Calculated properties

With CCSD(T)//ωB97X-D3(BJ), we obtain for the gas-phase dissociation PCl2(OtBu) → PCl(OtBu) + Cl (remark: not checked against measurements) a dissociation energy at 0 K of 3.43 eV.
Calculations on the C_B–H_i center in cubic BN (charge -2, C1 but nearly Cs symmetry, atom: the defect's C, with 1 H, 2 N and 1 B as neighbours) with r²SCAN yield a maximum eigenvalue of the atom's 3×3 on-site Hessian block (all other atoms frozen) of 71.3 eV/Å², an on-site IFC (intermediate axis, other atoms fixed) of 47.3 eV/Å² and an on-site IFC (softest axis, other atoms fixed) of 39.8 eV/Å².
With r²SCAN, we obtain for H_O-doped α-Ga2O3 (R-3c) at 2.08% O-site occupancy (1.3×10^21 cm^-3) (periodic array of neutral dopants, at the undoped r2SCAN lattice, no spin-orbit coupling) (remark: the same calculation in HSE06 missed its lab check) a m*_opt (undoped host, rigid bands, same electron concentration) of 0.438 mₑ and a ħω_p (unscreened, undoped host in the RBA, equal electron density) of 2.02 eV.
Calculations on Si (Fd-3m) with Cd on 3.12% of the Si sites (1.5×10²¹ cm⁻³) (periodic array of neutral dopants, at the undoped r2SCAN lattice) with r²SCAN (remark: not checked against measurements) yield a theoretical shift in band-gap energy when only the dopants' lattice strain is included of 0.025 eV.
With r2SCAN+rVV10, we obtain for one Ar atom in Ta3N5 in non-crystalline form (at one cell's bottleneck, in a ring of 5 Ta and 5 N atoms, centred 1.58 Å from the nearest atom of the undisturbed glass, closest contact Ar to N 2.49 Å, at the transition state) (remark: a learned potential made the glass; bonds of the glass change; a lower path may be missing) a net atomic charge on Ar (Bader) of -0.08 e, a Δr_max of the host atoms of 1.74 Å and a strain energy stored in the glass of 3.98 eV.
With GGA-PBEsol, we obtain for Zn randomly substituted for Mo in Mo (space group Im-3m) (6.0 per 100 lattice sites) a typical nearest-neighbor distance d(Zn–Zn) of 3.19 Å, a typical nearest-neighbor distance from Zn to Mo of 2.71 Å and a typical nearest-neighbor distance d(Mo–Mo) of 2.67 Å.
Calculations on the reaction SiH3N(CH3)2* → N(CH3)2* + SiH3* on Ni/Si-terminated NiSi(010) (axes b < a < c) with harmonic transition-state theory on rev-vdW-DF2 (remark: this method missed its lab check on barriers) yield a log10 of the forward rate constant in s⁻¹ at 200 °C of 9.5, a log10 of the forward rate constant in s⁻¹ at 300 °C of 10.3, a log10 of the forward rate constant in s⁻¹ at 400 °C of 10.9 and a log10 of the reactive uptake coefficient per gas-surface collision at T = 300 °C of 0.0.
Calculations on Si-doped polar orthorhombic Hf0.75Zr0.25O2 (Pca2₁) with Si on 6.25% of cation sites (stress-free, one quasi-random Hf23Zr7Si2O64 cell) with GGA-PBEsol (remark: not checked against measurements; uncertain, as one strain is very soft) yield a BH of 186 GPa and a modulus of rigidity (Hill average) of 84 GPa.
With HSE, we obtain for Y on Al's site in wurtzite AlN (space group P63mc) (charge +1, spin 1/2, about Cs symmetry, nucleus: Al with 4 N at 1.85 to 1.91 Å, 1.91 Å from the atom with the most spin, mean of 2 alike) (remark: the isotropic part lacks core polarization) a ²⁷Al isotropic hyperfine coupling constant of -26.5 MHz and a ²⁷Al dipolar hyperfine coupling b (A∥ = a_iso + 2b) of 0.76 MHz.
With collision-limit rate theory on r2SCAN-D4//ωB97X-D3(BJ), we obtain for the vapor-phase conversion of AlHCl2 and BH3 into AlH2Cl and BH2Cl by exchange of ligands (remark: not checked against measurements; no saddle was found, and the real rate may be far lower; the pair may be trapped as a complex) a common logarithm of an upper bound on the second-order rate coefficient in cm³ molecule⁻¹ s⁻¹ at 100 °C in the infinite-pressure limit of -16.9, a common logarithm of an upper bound on the second-order rate coefficient in cm³ molecule⁻¹ s⁻¹ at 200 °C in the infinite-pressure limit of -15.2, a common logarithm of an upper bound on the second-order rate coefficient in cm³ molecule⁻¹ s⁻¹ at 300 °C in the infinite-pressure limit of -14.0 and a common logarithm of an upper bound on the second-order rate coefficient in cm³ molecule⁻¹ s⁻¹ at 400 °C in the infinite-pressure limit of -13.2.
Calculations on F trapped at a vacancy of V in VSi2 (space group P6222) (F next to 3 Si) with r²SCAN yield a F LVM energy (lowest of 3 modes, fixed host) of 23 meV, a second-lowest of the three local vibrational mode energies of F (host atoms fixed) of 33 meV and a highest F vibrational frequency ħω in the rigid-lattice approximation of 51 meV.
Calculations on an ordered alloy with Si on 1 of 16 W sites in W (space group Im-3m) (neutral W15Si cell of symmetry Pm-3m, in tension along [100], other stresses relaxed) with GGA-PBEsol yield a tensile stress (true) at 15% extension of 24.2 GPa and a tensile stress (true) at 17.5% extension of 22.2 GPa.
Calculations on a Si atom (bonded to 3 Co of the surface) of reacted SiI4 (split into Si (on Co) and 4 × I (on Co)) on pristine cobalt (0001) substrate (coverage 1.19 per nm²) with PBEsol ΔSCF on r2SCAN+rVV10 geometries (remark: not checked against measurements; other products may be lower) yield an EB(Si 2p3/2) + Φ(adsorbate-free surface) − EB(Si 2p3/2 of Si bonded to 4 I in gas-phase SiI4) of -4.39 eV.
Calculations on the gas-phase dissociative ionization e⁻ + SeMe(OSiMe3) → Se(OSiMe3) + CH3⁺ + 2 e⁻ with PBE0-D3(BJ)//ωB97X-D3(BJ) (remark: not checked against measurements) yield a thermodynamic threshold energy at 0 K of 12.53 eV.
With r2SCAN+rVV10, we obtain for Ru_2 on TiN(111):NH, with NH in all sites of the next N layer (remark: an idealized termination; this method missed its lab check; reactions weren't searched for, so a lower one may exist) an energy of the surface-bond-breaking configuration relative to the lowest-energy intact configuration of -2.80 eV.
Calculations on CH3 on the (10-15) face of ruthenium precovered by 1,3-cyclohexadiene at 1.2 per nm² (1.69 nm² cell, chd: 1,3-cyclohexadiene) with RPBE//rev-vdW-DF2 (remark: the same calculation in rev-vdW-DF2 missed its lab check on clean surfaces; the clean surface's cell may differ in width) yield an adsorption energy difference from the bare surface (positive if weaker) of 0.23 eV.